{"compound": "Sr2FeNbO6 (strontium iron niobium oxide)", "space_group": "C2/m", "method": "DFT-LDA", "remark": "not the ground state", "magnetization M [μB/atom]": 0.42}